AM05 gives PPd2 in #36 a density of states within about 0.4 eV of the Fermi level of 0.357 states/eV per atom.
PBEsol+DMFT predicts that CoFe6Mn6NiPt2 in #107 has a largest lasting moment of a d shell in the paramagnet of 3.517 μB and a largest instantaneous moment of a d shell of 3.689 μB.
r2SCAN gives ordered Sr0.5Ca0.5Se2 in #125 a bulk modulus of 48 GPa.
MACE-MPA-0 (machine-learned potential) predicts that Mg2PtS4 in Imma has a shear modulus (Hill average) of 21.08 GPa, a Young's modulus (Hill average) of 56.99 GPa, a highest zone-centre vibration of the computed cell of 385.0 cm⁻¹, a Poisson's ratio (Hill average) of 0.352, a longitudinal speed of sound in a polycrystal of 4.649 km/s and a transverse speed of sound in a polycrystal of 2.221 km/s.
HISS gives a (010)-oriented surface of HgSTe3Zn3 in #38 (slab thickness = 12.7 Å) an ionization energy of 5.9 eV.
vdW-DF3-opt2 predicts that a (11-20)-oriented surface of ordered Ba0.75Ca0.25 in #187 (slab thickness = 8.4 Å) (remark: doubtful: a label or description may not fit the structure that was computed) has a density of states within about 0.2 eV of the Fermi level of 1.605 states/eV per atom.
MACE-MPA-0 (machine-learned potential) gives Ga3InO8Sr2 in #166 a bulk modulus of 120 GPa.
MACE-MPA-0+D3(BJ) (machine-learned potential) predicts that P at the S position (P_S) (site 2 of 3) in In2S3 (diindium trisulfide) in #55 (1 out of 24) has a substitution energy of 1.6 eV.